{"compound": "V5CrGe2", "space_group": "P-4m2, No. 115", "method": "r²SCAN", "unsigned quadrupole coupling constant (QCC) of Ge [MHz]": 5.52, "highest NQR transition frequency for Ge [MHz]": 0.887}
{"compound": "HfZrGe2O8", "space_group": "I-4m2", "method": "r²SCAN", "average electron effective mass [mₑ]": 0.57}
{"compound": "MgCo2Mn4O12", "space_group": "C2, No. 5", "method": "r²SCAN+U+rVV10", "Co 3d electron count per atom (filled states)": 7.2, "occupied Co 3d band centre relative to the VBM [eV]": -2.15, "Mn 3d electron count per atom (filled states)": 4.8, "occupied Mn 3d band centre relative to the VBM [eV]": -4.15, "O 2p electron count per atom (filled states)": 4.9, "occupied O 2p band centre relative to the VBM [eV]": -3.34}
{"compound": "YPtZn4", "space_group": "Cmcm", "method": "r²SCAN", "resistivity–mean free path product along the worst axis [×10⁻¹⁶ Ω m²]": 18.7}
{"compound": "BaAuF4", "space_group": "I4/mcm, No. 140", "method": "r²SCAN", "site-averaged Au spin moment (incl. induced contributions) [Bohr magnetons]": 1}
{"compound": "AcScMoO6", "space_group": "P312, No. 149", "method": "r²SCAN", "Mo 4d electron count per atom (filled states)": 3.3, "occupied Mo 4d band centre relative to the VBM [eV]": -4.10, "O 2p electron count per atom (filled states)": 4.8, "occupied O 2p band centre relative to the VBM [eV]": -1.91}
{"compound": "K2LiNiBr6", "space_group": "R-3m, No. 166", "method": "r²SCAN+U+rVV10", "V_zz(Li) [×10²¹ V/m²]": 0.02}
{"compound": "Sc2RuGa2", "space_group": "C2/m, No. 12", "method": "r²SCAN", "Sc 3d PDOS at E_F (states/eV/Sc atom)": 0.49, "Ru 4d PDOS at E_F (states/eV/Ru atom)": 0.29, "Ga 4s PDOS at E_F (states/eV/Ga atom)": 0.020, "Ga 4p PDOS at E_F (states/eV/Ga atom)": 0.26}